At the HSE06 hybrid DFT level, an O–N defect pair (O_C–N_i) in 4H-SiC (remark: O_C–N_i(+1) can rearrange into a lower defect; O_C–N_i can rearrange into a lower defect; shallow levels aren't counted) shows a highest stable charge state of 1 e.